Computed values

| Formula | Space group | Functional | Calculated E_gap [eV] |
|---|---|---|---|
| HfTa2C3 | P-3m1 | DFT (LDA) | 0.0 |